DFT results

Task: estimate the DFT-PBEsol result for stannite Cu<sub>2</sub>HgSnSe<sub>4</sub> (I-42m, No. 121) ((001) plane strained biaxially by +2.4%).
Answer: reflectance at 589 nm 29.29 %, refractive index at 589 nm 2.869, extinction coefficient at 589 nm 1.123, refractive index at 193 nm 1.877 and extinction coefficient at 193 nm 1.964

Task: estimate the DFT-r2SCAN result for FeAu<sub>3</sub>F<sub>7</sub> (Cmmm, No. 65).
Answer: reflectance at 589 nm 8.716 %, refractive index at 589 nm 1.829, extinction coefficient at 589 nm 0.108 and refractive index at 193 nm 1.696

Task: estimate the rev-vdW-DF2 result for O (P42/mnm) (at 4 GPa).
Answer: reflectance at 589 nm 4.706 %, refractive index at 589 nm 1.554, extinction coefficient at 589 nm 0.001, refractive index at 193 nm 1.974 and extinction coefficient at 193 nm 1.035
In the lab, O2 (solid) at ambient pressure shows a refractive index of 1.25 (4 K).

Q: What does DFT-PBEsol give for WMoPd<sub>4</sub> (P4/mmm, No. 123) (under +3% shear between [001] and [110])?
A: The reflectance at 589 nm is 57.55 %, the refractive index at 589 nm is 2.584, the extinction coefficient at 589 nm is 3.392, the refractive index at 193 nm is 0.990 and the extinction coefficient at 193 nm is 2.270.

Task: estimate the DFT-r2SCAN result for SrNiHgGa2 (P4/mmm).
Answer: reflectance at 589 nm 58.48 %, refractive index at 589 nm 2.555, extinction coefficient at 589 nm 3.461, refractive index at 193 nm 0.954 and extinction coefficient at 193 nm 1.724

Q: What does DFT-PBEsol give for HfRhIn<sub>5</sub> (P4/mmm, No. 123) (P = 1 GPa)?
A: The reflectance at 589 nm is 54.80 %, the refractive index at 589 nm is 3.218, the extinction coefficient at 589 nm is 3.269, the refractive index at 193 nm is 0.862 and the extinction coefficient at 193 nm is 2.477.

Task: estimate the DFT-r2SCAN result for Hf<sub>2</sub>ZrSiSe<sub>8</sub> (P-42m, No. 111).
Answer: reflectance at 589 nm 40.56 %, refractive index at 589 nm 3.976, extinction coefficient at 589 nm 1.413, refractive index at 193 nm 1.541 and extinction coefficient at 193 nm 2.051

Q: What does DFT-PBEsol give for Sr2CdAg4Ga3 (P-4m2)?
A: The reflectance at 589 nm is 76.05 %, the refractive index at 589 nm is 1.156, the extinction coefficient at 589 nm is 3.828, the refractive index at 193 nm is 0.850 and the extinction coefficient at 193 nm is 1.655.